Calculated properties

At the r2SCAN+rVV10 level, the etch step (*Ge)(*GeF)2GeF + HCl(g) → (*Ge)(*GeF)GeClF + *GeHF (HCl breaking the Ge-Ge chain bond) on Ge(110), with one F on each top Ge atom (1.36 nm² cell) shows a Ge-Cl distance at the transition state (a bond that the reaction forms) of 2.36 Å, a Ge-H distance at the transition state (a bond that the reaction forms) of 1.94 Å, a scissile Cl–H bond length in the transition structure of 1.46 angstrom, a TS bond distance of the Ge–Ge bond cleaved in the reaction of 2.95 angstrom and a lower bound on the imaginary frequency of the transition state of 550 cm⁻¹.